{"formula": "InGaO3", "sg": "R3c", "xc": "LDA", "mean electron mass [m_e]": 0.18}
{"formula": "C2SiN4", "sg": "I-42d", "xc": "GGA-PBEsol", "mean electron mass [m_e]": 0.51}
{"formula": "GaAl4As5", "sg": "Cm", "case": "-3% strain applied along the [001] axis", "xc": "r²SCAN", "remark": "doubtful", "mean electron mass [m_e]": 0.32}
{"formula": "W2SSe3", "sg": "C2/m", "case": "under +1.5% shear between [010] and [100]", "xc": "GFN1-xTB (tight binding)", "remark": "doubtful", "mean electron mass [m_e]": 0.61}
{"formula": "AlGa3O6", "sg": "R3", "xc": "GGA-PBEsol", "mean electron mass [m_e]": 0.25}
{"formula": "MnO2", "sg": "P42nm", "case": "+1% uniaxial strain along [110], other dimensions held", "xc": "GGA-PBE", "mean electron mass [m_e]": 1.35}
{"formula": "Ge2N2O", "sg": "Cmc2_1", "case": "-3% (010) biaxial strain", "xc": "AM05", "mean electron mass [m_e]": 0.33}
{"formula": "InGaSSe", "case": "sheet", "xc": "GGA-PBE", "mean electron mass [m_e]": 0.20}
{"formula": "Ga5AlN6", "sg": "Cm", "case": "-3.6% uniaxial strain along [010]", "xc": "LDA", "mean electron mass [m_e]": 0.20}
{"formula": "WMoS3Se", "sg": "Cm", "case": "+3% (100) biaxial strain, out-of-plane dimension fixed", "xc": "GFN1-xTB (tight binding)", "remark": "doubtful: it relaxed to a cell whose proportions differ from the given one's by over 8%", "mean electron mass [m_e]": 0.68}
{"formula": "GeHfO4", "sg": "Cmmm", "xc": "r²SCAN", "mean electron mass [m_e]": 0.36}
{"formula": "sodium orthostannate", "sg": "P-1", "case": "+2% strain applied along the [001] axis", "xc": "GGA-PBE", "mean electron mass [m_e]": 0.39}